Simulation summary

Formula; Case; Method; Remark; Shortest Cl-Ru bond length between adsorbate and surface [Å]
GeCl₄ adsorbed on Ru(0001)-(2×2)-O with 0.25 ML O in hcp hollows; associative (non-dissociative) adsorption at 0.99 nm⁻²; rev-vdW-DF2; at best metastable, as a reacted form is lower in r2SCAN+rVV10; 2.48